First-principles data

[DFT-LDA] NbO5Ta (Pm, no. 6), +2% uniaxial deformation along [001]: hole eff. mass (directional harmonic avg.) = 1.870 m_0, strain-induced change in total energy = 0.917 meV/atom, applied uniaxial stress (σ > 0 for tension) = 1.300 GPa
[r2SCAN meta-GGA] HfO6Sr2Ti (Amm2, no. 38), -2.4% uniaxial deformation along [100]: hole eff. mass (directional harmonic avg.) = 1.314 m_0, strain-induced change in total energy = 7.053 meV/atom, applied uniaxial stress (σ > 0 for tension) = -7.032 GPa
[mBJ] GeHfO6Si (P2, no. 3) (remark: doubtful): hole eff. mass (directional harmonic avg.) = 3.785 m_0
[r2SCAN meta-GGA] Al2AsB2P3 (Amm2, no. 38): hole eff. mass (directional harmonic avg.) = 0.301 m_0
[r2SCAN meta-GGA] AlLi3SrTe4 (P-43m, no. 215), +1% equibiaxial strain in (001): hole eff. mass (directional harmonic avg.) = 0.843 m_0
[r2SCAN meta-GGA] LaO4Ta (P-4m2, no. 115): hole eff. mass (directional harmonic avg.) = 6.834 m_0
[DFT (PBE)] GaO3Y (R-3c, no. 167), in the unit cell of GaInO3: hole eff. mass (directional harmonic avg.) = 1.653 m_0
[DFT-LDA] AsB4P2Sb (Cm, no. 8): hole eff. mass (directional harmonic avg.) = 0.268 m_0
[PBE+D3(BJ)] SbScSe2Te (R3m, no. 160): hole eff. mass (directional harmonic avg.) = 0.776 m_0, modulus of rigidity (Hill average) = 22.32 GPa, Hill Young's modulus EH = 55.89 GPa, single-crystal elastic constant C11 = 82.76 GPa, single-crystal elastic constant C12 = 26.87 GPa
[r²SCAN+rVV10] Ba3Ti2SnO9 (Cmmm) (remark: doubtful): hole eff. mass (directional harmonic avg.) = 1.266 m_0
[DFT-LDA] AlBr2Cl2Cu (Cm, no. 8), +2% uniaxial deformation along [010] (remark: doubtful): hole eff. mass (directional harmonic avg.) = 2.401 m_0
[DFT (PBEsol)] Pb4SSeTe2 (Pmm2, no. 25), +0.8% equibiaxial strain in (010) (remark: doubtful: the gap is so narrow that the bands may be inverted): hole eff. mass (directional harmonic avg.) = 0.100 m_0
[r²SCAN+D3(BJ)] H2O4Te (P212121, no. 19) (remark: doubtful): hole eff. mass (directional harmonic avg.) = 5.386 m_0
[PBEsol+D3] N4Sn3 (I-43d, no. 220): hole eff. mass (directional harmonic avg.) = 0.856 m_0, modulus of rigidity (Hill average) = 30.74 GPa, Hill Young's modulus EH = 81.49 GPa, single-crystal elastic constant C11 = 93.18 GPa, single-crystal elastic constant C12 = 70.21 GPa; vs measured: N4Sn3 (γ, spinel, Fd-3m): shear modulus 64 GPa (nanoindentation)
[rev-vdW-DF2] h-BN (P63/mmc), +1.6% uniaxial strain along [11-20], other dimensions held (remark: doubtful): hole eff. mass (directional harmonic avg.) = 0.965 m_0
[r2SCAN meta-GGA] BaTiO3 (I4/m): hole eff. mass (directional harmonic avg.) = 2.242 m_0